Q: What does HSEsol give for K<sub>2</sub>Li<sub>3</sub>InTe<sub>4</sub> in Pmc2<sub>1</sub>?
A: The theoretical VBM–CBM gap is 2.36 eV.

Task: estimate the hybrid DFT (HSE06) result for K<sub>3</sub>AgTe<sub>5</sub> in P2/m.
Answer: theoretical VBM–CBM gap 0.00 eV

Task: estimate the r²SCAN+U result for RaBaFe4O8 in P-31m.
Answer: theoretical VBM–CBM gap 3.62 eV

Task: estimate the hybrid DFT (HSE06) result for KBe2F5 in P321.
Answer: theoretical VBM–CBM gap 9.64 eV

Q: What does evGW0 give for CaS<sub>2</sub>O<sub>3</sub>·6H<sub>2</sub>O in P-1?
A: The theoretical VBM–CBM gap is 7.78 eV.

Q: What does hybrid DFT (HSE06) give for Nb(BO<sub>3</sub>)(TeO<sub>3</sub>) in P-1?
A: The theoretical VBM–CBM gap is 4.46 eV.

Q: What does DFT (PBE) give for Ba<sub>2</sub>NiTeO<sub>6</sub> in R-3m?
A: The theoretical VBM–CBM gap is 1.00 eV.

Task: estimate the DFT (r2SCAN) result for ZnBe<sub>2</sub>N<sub>2</sub> in Imm2.
Answer: theoretical VBM–CBM gap 2.50 eV